First-principles data

Formula	Space group	System	Method	Remark	Specific surface energy [J/m^2]	expt.
Cd4S3Se	Cm	(010) surface, 10.6 Å film	DFT-LDA	doubtful: it includes the strain energy of another functional's geometry	0.44	-
HfMoSi	Pnma	(010) surface, 3.5 Å film	GGA-PBE	doubtful: it includes the strain energy of another functional's geometry	2.40	-
WGe2	I4/mmm	(001) surface, 12.4 Å film	PET-OMat-S (machine-learned potential)	-	1.30	-
Li2Ag2Cl3Br	R3m	(11-20) surface, 7.6 Å film	GGA-PBEsol	-	0.25	-
HfTi2Fe(110) surface	P4/mmm, tetragonal	4.2 Å film	DFT-LDA	doubtful	1.99	-
ordered Hf0.5Zr0.5(11-20) surface	P-6m2, hexagonal	6.3 Å film	GGA-PBE	doubtful: it includes the strain energy of another functional's geometry	1.78	-
SnS(010) surface	Pnma, orthorhombic	8.0 Å film	MACE-MPA-0 (machine-learned potential)	-	0.31	-
HfTi2N3(10-10) surface	P-3m1, trigonal	8.0 Å film	GGA-PBE	-	2.51	-
Hg2AsI	R3m	(11-20) surface, 8.9 Å film	GGA-PBE	doubtful: it includes the strain energy of another functional's geometry	0.04	-
CaF2	Pmc21	(010) surface, 16.7 Å film	vdW-DF-cx	doubtful: it includes the strain energy of another functional's geometry	0.80	CaF2 (fluorite, Fm-3m): surface energy 0.45 J/m² (controlled cleavage)
WC-type NbN	P-6m2	(11-20) surface, 8.9 Å film	GGA-PBEsol	doubtful: it includes the strain energy of another functional's geometry	3.17	-
In3PAsSb(010) surface	Cm, monoclinic	8.9 Å film	optB86b-vdW	doubtful: it includes the strain energy of another functional's geometry	0.58	-
ZrN(10-10) surface	P6_3/mmc, hexagonal	11.0 Å film	GGA-PBEsol	-	1.78	-
gamma-TiAl(101) surface	-	9.2 Å film	MEAM (force field)	-	1.47	-
GeSb2Se2Te2(10-11) surface	R-3m, rhombohedral	11.0 Å film	PET-OMAD-S (machine-learned potential)	-	0.26	-
rutile HfO2	P42/mnm	(110) surface, 10.4 Å film	revPBE	doubtful: it includes the strain energy of another functional's geometry	1.00	-
AcH2	Fm-3m	(111) surface, 10.1 Å film	DFT-LDA	doubtful: it includes the strain energy of another functional's geometry	0.72	-
AuCuSn2(11-20) surface	P-3m1, trigonal	4.2 Å film	GGA-PBEsol	-	0.83	-
VTiTaC3(110) surface	I4mm, tetragonal	4.3 Å film	GGA-PBE	doubtful: it includes the strain energy of another functional's geometry	1.67	-
W3Ge2Si4(001) surface	C2/m, monoclinic	13.7 Å film	DFT-LDA	-	2.27	-
rutile TiO2	P42/mnm	(001) surface, 7.4 Å film	GGA-PBEsol	doubtful: it includes the strain energy of another functional's geometry	1.79	TiO2 (rutile, P42/mnm): mean surface energy 2.2 J/m² (anhydrous surface)
BaIn2SiGe(100) surface	I4mm, tetragonal	4.6 Å film	PET-OMat-S (machine-learned potential)	-	0.36	-
hcp Re	P63/mmc	(11-20) surface, 4.1 Å film	r2SCAN meta-GGA	doubtful: it includes the strain energy of another functional's geometry	3.49	-
In2AlAs3(100) surface	I-4m2, tetragonal	6.4 Å film	DFT-LDA	doubtful: it includes the strain energy of another functional's geometry	0.75	-
LaIrP(110) surface	I4_1md, tetragonal	4.4 Å film	GGA-PBE	doubtful: it includes the strain energy of another functional's geometry	1.02	-
ordered BiSbSe1.5Te1.5(010) surface	Cm, monoclinic	4.2 Å film	GGA-PBE	-	0.15	-
Li3Al2(0001) surface	R-3m, rhombohedral	18.8 Å film	PBE+D3(BJ)	doubtful: it includes the strain energy of another functional's geometry	2.16	-
ordered CdS0.5Se0.5(11-20) surface	P3m1, trigonal	4.2 Å film	PET-MAD-S 1.6 (machine-learned potential)	-	0.33	-
rock-salt PbSe(001) surface	-	12.2 Å film	RPBE	doubtful: it includes the strain energy of another functional's geometry	0.07	-
ZrGeTe(100) surface	P4/nmm, tetragonal	5.8 Å film	GGA-PBEsol	doubtful: it includes the strain energy of another functional's geometry	1.42	-
SnO2	P3121	(0001) surface, 6.3 Å film	PBE+D3(BJ)	doubtful: it includes the strain energy of another functional's geometry	1.05	-
Si3GeC2	Cc	(010) surface, 10.1 Å film	rSCAN	doubtful: it includes the strain energy of another functional's geometry	1.49	-